Computed values

## Ti2NbBi (P4/mmm)
r2SCAN+rVV10 results
net magnetic moment: 0.00 μB per atom

## HfCrSi (Pnma, No. 62)
GGA-PBEsol results
net magnetic moment: 0.00 μB per atom

## BaPr2NiO5 (Immm, No. 71)
r2SCAN+U results
remark: 4f moments left out
net magnetic moment: 0.00 μB per atom

## TlAgCdTe3 (Cm, No. 8)
r²SCAN results
net magnetic moment: 0.00 μB per atom

## MgMo3S4 (P-1, No. 2)
r2SCAN+rVV10 results
net magnetic moment: 0.00 μB per atom

## Tl2CeAg2S4 (C2/m, No. 12)
HSE results
net magnetic moment: 0.00 μB per atom

## Y3Si5 (P-62c, No. 190)
r²SCAN results
net magnetic moment: 0.00 μB per atom

## VCrAs2 (Pmc21)
r²SCAN results
net magnetic moment: 0.00 μB per atom

## K2TiO3 (potassium metatitanate) (Cmcm, No. 63)
r2SCAN+U results
net magnetic moment: 0.00 μB per atom

## Ni2Pd (Immm)
r²SCAN results
net magnetic moment: 0.65 μB per atom

## In2GaP3 (I-4m2, No. 119)
r²SCAN results
net magnetic moment: 0.00 μB per atom

## LiBa3N (P63/mmc)
r²SCAN results
remark: the magnetic order is undecided
net magnetic moment: 0.12 μB per atom

## ScTi2N3 (Immm, No. 71)
r²SCAN results
net magnetic moment: 0.00 μB per atom

## Ag6(TeO6)(O2) (P-1, No. 2)
r2SCAN+rVV10 results
net magnetic moment: 0.00 μB per atom

## LiAlTe2 (I-42d)
HSE06+D3 results
net magnetic moment: 0.00 μB per atom

## PtGa (P2_13, No. 198)
r²SCAN results
net magnetic moment: 0.00 μB per atom

## N2O (nitrous oxide) (Pnma, No. 62)
optB86b-vdW results
net magnetic moment: 0.00 μB per atom

## GaAl2N3 (Cm)
r2SCAN+rVV10 results
net magnetic moment: 0.00 μB per atom

## LiBC (lithium borocarbide) (P6_3/mmc, No. 194)
HSE results
net magnetic moment: 0.00 μB per atom

## SbTe5 (P2/m, No. 10)
optB86b-vdW results
net magnetic moment: 0.00 μB per atom

## Nb3C (Pmmn)
r²SCAN results
net magnetic moment: 0.00 μB per atom

## La2PtO4 (I4/mmm)
r2SCAN+rVV10 results
net magnetic moment: 0.00 μB per atom

## Nb6Si5 (Ibam, No. 72)
r²SCAN results
net magnetic moment: 0.00 μB per atom

## ZnTiF6 (zinc hexafluorotitanate) (R-3, No. 148)
r²SCAN results
net magnetic moment: 0.00 μB per atom